Simulation summary

Q: What does r2SCAN on HSE06 geometries give for C on N's site next to a vacancy of B in BN (space group F-43m) (charge -1, spin 1/2, about Cs symmetry, nucleus: N with 4 B at 1.55 to 1.59 Å, 2.48 Å from the atom with the most spin, mean of 2 alike) (remark: in a test radical the isotropic part was over 25% off the all-electron value)?
A: The ¹⁴N Fermi contact hyperfine constant is 5.40 MHz and the dipolar hyperfine coupling T of ¹⁴N (A∥ = A_iso + 2T) is 1.80 MHz.

Task: estimate the PBEsol on HSE06 geometries result for the Cd_{Ga}-Ga_{i} associate in hexagonal gallium nitride (charge +1, spin 1/2, about Cs symmetry, nucleus: N with 4 Ga at 1.93 to 1.99 Å, 1.93 Å from the atom with the most spin) (remark: this charge is never the stable one).
Answer: ¹⁴N Fermi contact hyperfine constant 29.5 MHz, dipolar hyperfine coupling T of ¹⁴N (A∥ = A_iso + 2T) 3.71 MHz, ¹⁴N nuclear quadrupole coupling constant -1.33 MHz and net unpaired spin inside the atomic Voronoi polyhedron 0.076 electrons

Task: estimate the DD-PBE0 on HSE06 geometries result for the Ge_{Al}-N_{i} associate in wurtzite aluminum nitride (charge -1, spin 1/2, about Cs symmetry, nucleus: N with 1 N at 1.47 Å, 1 Ge at 1.79 Å and 3 Al at 2.02 to 2.18 Å, part of the defect, 1.79 Å from the atom with the most spin) (remark: this charge is never the stable one).
Answer: ¹⁴N Fermi contact hyperfine constant -4.42 MHz, dipolar hyperfine coupling T of ¹⁴N (A∥ = A_iso + 2T) 0.29 MHz, ¹⁴N nuclear quadrupole coupling constant 5.36 MHz and net unpaired spin inside the atomic Voronoi polyhedron -0.008 electrons